DFT results

Pt5PdZn2 [Pbam], Cu substituting for Zn, 1 in 8
functional: r2SCAN+D3(BJ)
remark: doubtful: it includes the strain energy of another functional's geometry
substitution energy E_sub: 1.0 eV